At the PBEsol+D3 level, zinc-blende MgSe(110) (thickness t = 10.5 Å) shows a CBM depth below vacuum of 3.62 eV.

At the PBE level, Ga₃Sn (space group Cm) (remark: without LO-TO splitting) shows a highest phonon wavenumber at q = 0 (without LO–TO splitting) of 211 cm⁻¹.